Simulation summary

Task: estimate the DFT (r2SCAN) result for half-Heusler HfPtPb.
Answer: volume 22 Å³ per atom